Crystal	Symmetry	System	Method	Remark	Result
baddeleyite-type hafnium dioxide	-	Mg at the Hf position paired with Ta at the Hf position, ground-state structure at each charge state q	DFT-r2SCAN	the supercell may bias an open shell's anisotropy; not checked against measurements	lowest principal value of the elastic dipole (positive if it expands the crystal) (charge -2, Fermi level at the valence band top) -6.5 eV; middle principal value of the elastic dipole (positive if it expands the crystal) (charge -2, Fermi level at the valence band top) -1.8 eV; highest principal value of the elastic dipole (positive if it expands the crystal) (charge -2, Fermi level at the valence band top) 5.4 eV
OH-terminated α-cristobalite SiO2(101) bearing 4.9 single Si–OH groups per square nanometer	-	surface O atom (bonded to H and Si, and to Fe of the adsorbate; level with the adsorbate-free surface's top heavy atom) beside the adsorbed product of the step O-H* + Fe(iPr-amd)2 → O-Fe(iPr-amd)* + HiPr-amd (iPr-amd = N,N'-diisopropylacetamidinato), adsorbate coverage of 0.61 per nm²	HSE06 ΔSCF on r²SCAN+rVV10 geometries	its lab check passed, but had no case like this; the product may have lower forms; less sure, as electrons probably drifted into a level that the hole pulls down	core-level O 1s binding energy (from the vacuum level of the adsorbate-free surface, calibrated to one measured line) 539.12 eV; core-level O 1s binding-energy shift (relative to the substrate's own line) 1.17 eV
amorphous InZnO_x (In/Zn = 1/5)	-	Zn atom (neighbours O at 1.86, 1.87 and 1.92 Å; nearest metal Zn at 2.75 Å; 2.21 Å from the defect) at an O vacancy (charge +2; the missing O was bonded to 4 Zn; nearest metals Zn at 2.2 Å, Zn at 2.2 Å, Zn at 2.3 Å, Zn at 2.6 Å and In at 2.9 Å)	DFT-r2SCAN	not checked against measurements; a learned potential made the glass; without the cell's charged background, about 0.2 eV higher per unit of positive charge; with the core hole its sign may differ	initial-state Zn 1s binding-energy shift (relative to its element's mean in the defect-free film) 0.91 eV; initial-state Zn 1s binding-energy shift (relative to the same atom without the defect) 1.11 eV
GaN(10-10) terminated by one OH per top Ga and one H per top N, after OH→Br substitution of 4.1 per nm²	-	surface unit cell of 0.99 nm²	r²SCAN+rVV10	-	mean Bader charge before the modification (surface Ga bonded to 1 Br of the added atoms) 1.75 e; mean Bader charge after the modification (surface Ga bonded to 1 Br of the added atoms) 1.61 e; mean length of the intact back bonds to N before the modification (surface Ga bonded to 1 Br of the added atoms) 1.946 Å; mean length of the intact back bonds to N after the modification (surface Ga bonded to 1 Br of the added atoms) 1.946 Å
isolated Al adatom on Al(111) with in-surface Au at a concentration of 1/4 ML	-	-	r²SCAN+rVV10 in VASP	not checked against measurements; the added element's arrangement is assumed	hopping diffusion barrier in the easiest direction 0.219 eV
Mo(110)/amorphous Al2O3/Mo(110) stack	-	model's 5 Al atoms bonded to six O in the amorphous Al2O3 in a stack	PBEsol on r²SCAN geometries	atoms' shifts narrowly missed their lab check; one small model of the interface; the stack has a lower, rebuilt form; the shift's zero is unsure by a few tenths of an eV; the frozen core made Al's shifts 12% off in test molecules	mean initial-state Al 2p binding-energy shift (relative to the mean line 3 to 5.5 Å from the metal in the amorphous Al2O3) 0.02 eV; lowest initial-state Al 2p binding-energy shift (relative to the mean line 3 to 5.5 Å from the metal in the amorphous Al2O3) -0.31 eV; highest initial-state Al 2p binding-energy shift (relative to the mean line 3 to 5.5 Å from the metal in the amorphous Al2O3) 0.46 eV
H transfer to the surface (Si2H6* → SiH3SiH2* + H*) on the Si-terminated NbSi2(10-12) slab with a preadsorbed Cl layer of 9.1 atoms nm⁻²	-	1.53 nm² surface supercell	RPBE//rev-vdW-DF2	the layer has a lower arrangement that the search missed; the surface itself rearranges; counts from the reactant's rearranged layer; the top may be too high, as its layer is in a higher form than the reactant's; the search may have missed a lower arrangement of the layer; may include a further rebuilding of the surface; the barrier may be far too high, as the top wasn't joined to the reactant; getting through the layer probably has a higher barrier; no saddle, as the path falls straight to the products	energy of the proposed path's top relative to the gas-phase reactant 2.01 eV
orthorhombic (Pca2_1) Hf0.5Zr0.5O2(001) ferroelectric capacitor with N-terminated NbN(111) electrodes at zero bias	-	thickness: 8 cation planes, alloy: ordered, electrodes: NbN (B1) strained to the film, model: abrupt single-domain, P reference: cubic fluorite	PBEsol with a finer k-mesh on r²SCAN+rVV10 geometries	the same calculation in r2SCAN+rVV10 missed its lab check; an electrode reconstructed; includes any change in the interface's bonding	change in the electron barrier on polarization switching (pointing away from the electrode minus toward it) -1.65 eV
zinc-blende gallium(III) arsenide	-	Co at the Ga position, charge -1, spin 3/2, about Td symmetry, nucleus: As with 1 Co at 2.42 Å and 3 Ga at 2.43 Å, 2.42 Å from the atom with the most spin, mean of 4 alike	PBEsol on HSE06 geometries	-	quadrupole coupling eQVzz/h of ⁷⁵As -56.6 MHz; net spin on the atom (in its Voronoi cell) 0.087 electrons
clean (110) facet of GaP	-	etch step *Ga + *PH2 + HF(g) → *Ga-F + PH3(g) (HF turning PH2 into PH3; once the site has reacted with 2 HF), 1.25 nm² supercell	HSE06-D3(BJ)//r²SCAN+rVV10	its k-points omit Γ, so the gap may be too wide	theoretical gap of the thin slab with its surface states (before the step) 2.31 eV; highest occupied level of the slab (before the step, relative to vacuum) -6.04 eV; lowest unoccupied level of the slab (before the step, relative to vacuum) -3.74 eV; theoretical gap of the thin slab with its surface states (after the step, with any gaseous product gone) 2.32 eV; highest occupied level of the slab (after the step, with any gaseous product gone, relative to vacuum) -6.50 eV; lowest unoccupied level of the slab (after the step, with any gaseous product gone, relative to vacuum) -4.18 eV
antipolar Pbca phase of ZrO2 with Si and Sn substituted on 6.25% and 6.25% of the cation sites, respectively	-	σ = 0, single SQS configuration, Zr28Si2Sn2O64	r²SCAN+rVV10	-	volume per cation site 33.19 Å³
SiMe3Cl adsorbed on 4H-SiC(000-1), with one H on each top C atom	-	non-dissociative adsorption, θ = 1.02 nm⁻²	r²SCAN+rVV10	-	shortest nonbonded distance from adsorbate Cl to surface H 3.00 Å
P substituting for S in an isolated 2H-MoS2 monolayer biaxially stretched by 4%	-	-	r²SCAN+rVV10	such values missed their lab check	transition level above valence band (0/-1) 0.46 eV; transition level below conduction band (0/-1) 0.42 eV; transition level relative to the vacuum level (0/-1) -5.44 eV
elementary step Si3H8* → SiH3SiH2SiH2* + H* on δ-phase Ni2Si(100) in the b < a < c axis setting (Ni termination) with Cl pre-adsorbed at 5.7 per nm²	-	1.05 nm² surface supercell	r²SCAN+rVV10//rev-vdW-DF2	the same calculation in rev-vdW-DF2 missed its lab check on clean surfaces' barriers; an adsorbate has partly split	reverse activation barrier from the separately adsorbed products 0.63 eV
wurtzite indium(III) nitride	-	Mn at the In position	DFT-r2SCAN	-	unpaired electrons (charge +2) 2; local moment on the Mn atom (charge +2, in its PAW sphere) 1.97 μB
a-Al2O3 (7.2 F/nm²)	-	C atom (bonded to H, 2 C and Mg; C-C 1.42 Å, C-Mg 2.36 Å; one of 5 alike) of intact adsorbed MgCp2, adsorbate coverage of 0.90 per nm²	HSE06 ΔSCF on r²SCAN+rVV10 geometries	not checked against measurements; one small patch, and a learned potential made the glass; the surface is metastable, as it has a lower form; partly dissociated, with a bond stretched by over 18%; a bond of the surface opens	core-level C 1s binding-energy shift (relative to C bonded to H, 2 C and Mg in gaseous MgCp2) 0.28 eV
InAl3P4	P-43m, cubic	I at the P position, atomically ordered alloy, each species in equilibrium with its pure elemental phase	DFT-HSE06	not checked against measurements	formation energy with Fermi level in mid gap 1.87 eV; most stable charge with Fermi level in mid gap 2 e; formation energy with Fermi level at valence band top (charge +2) -0.53 eV; formation energy with Fermi level at valence band top (charge +1) 1.42 eV; formation energy with Fermi level at valence band top (charge 0) 3.41 eV
solid Ga2(NEt2)2(tBu)2Cl2	-	P-1 molecular crystal with 1 formula unit in the primitive unit cell	r²SCAN+rVV10//rev-vdW-DF2	the same calculation in rev-vdW-DF2 missed its lab check on differences between like compounds; melting and decomposition are ignored; a very soft mode may overstate the entropy and pressure	log10 of the vapor pressure in Pa (150 °C) 0.0
ZnSe (F-43m) with N on 3.12% of the Se sites (6.9×10²⁰ cm⁻³)	-	periodic array of neutral dopants, at the undoped r2SCAN lattice, no spin-orbit coupling	DFT-r2SCAN	not checked against measurements	band velocity relative to the undoped band's (corrected for the array's band folding, at the Fermi surface) 0.95; spectral weight kept by the unfolded band (at the Fermi surface) 95 %; share of the band on N (at the Fermi surface) 2.7 %; share of the band on the replaced atom before doping (at the Fermi surface) 2.4 %
low-density amorphous structure of InGaZnO4 at 4.75 grams per cubic centimetre	-	Zn atom (bonded to 4 O; 3.49 Å from the defect) at an O vacancy holding one H (charge -1; as H on metal; the missing O was bonded to 3 In; nearest metals In at 1.7 Å, In at 1.7 Å, In at 2.2 Å, Zn at 3.1 Å and Zn at 3.3 Å)	HSE06 on r²SCAN geometries	such values missed their lab check; a learned potential made the glass; it may ionize in a larger cell; metals trap two of the electrons, and in HSE06 such forms are almost never as stable as charge +1	quadrupole coupling C_Q of ⁶⁷Zn -43.0 MHz
O-precovered Ru(0001) (0.25 ML, hcp sites, 2×2)	-	surface Ru atom (bonded to H and 9 Ru, and to Si of the adsorbate; 1.2 Å below the adsorbate-free surface's top heavy atom) beside intact adsorbed SiH3(NEt2), adsorbate coverage of 0.99 per nm²	r²SCAN ΔSCF on r²SCAN+rVV10 geometries	its lab check passed, but had no case like this; at best metastable, as a reacted form is lower	core-level Ru 3d5/2 binding energy (from the Fermi level, calibrated to one measured line) 279.59 eV; core-level Ru 3d5/2 binding-energy shift (relative to the substrate's own line) -0.40 eV; initial-state part of the Ru 3d5/2 shift (relative to the substrate's own line) -0.44 eV; final-state (screening) part of the Ru 3d5/2 shift (relative to the substrate's own line) 0.04 eV
clean NiSi(010) slab (Miller indices referred to the Pnma cell with b shortest)	-	Ta atom (bonded to 5 F, and to Ni of the surface) of intact adsorbed TaF5, adsorbate coverage of 0.89 per nm²	r²SCAN on r²SCAN+rVV10 geometries	the thin slab distorts; the surface is metastable, as it has a lower form; partly dissociated, with a bond stretched by over 18%; at best metastable, as a reacted form is lower	Bader charge of Ta (ground state) 2.80 e; Bader charge of Ta (with the core hole, counting its charge) 2.39 e; adsorbate's gain of Bader electrons with the core hole (which overstates the charge transfer) 1.18
tetragonal (P42/nmc) Hf0.5Zr0.5O2 with Ba on 6.25% of the cation sites and W on 6.25% of the cation sites	-	stress-free, one quasi-random Hf14Zr14Ba2W2O64 cell	HSE06 on r²SCAN+rVV10 geometries	not checked against measurements; the tetragonal cell is distorted, and is tetragonal only on average	theoretical band gap (counting any defect levels) 4.28 eV
V_O near the interface of orthorhombic HfO2 with its (100) face on amorphous SiO2	-	5.0 Å into the amorphous SiO2 from interface 1, total charge 0, reaction: Si-Si + a free H atom → Si• + H-Si, or a bridge of H	DFT-HSE06	one path at one site in one model; an end point may not be fully relaxed; may include a change elsewhere in the stack; more than one step, with one saddle converged; the path dips below its end; not checked against measurements	reverse barrier 1.32 eV